Calculated properties

PBE0-D3(BJ) on r²SCAN+rVV10 geometries gives the reaction Zn-O + HBr → Zn-Br + H-O of one molecule with one Zn-O bond in InGaZnO4 (amorphous) (at one 2.01 Å bond picked as typical, with the attacked Zn bonded to 4 O, and the leaving O to 2 Zn and 2 In at angles of 107°, 118° and 127° to the bond) (remark: a learned potential made the glass) a computed supercell bandgap at the Γ point prior to insertion of the molecule of 3.42 eV.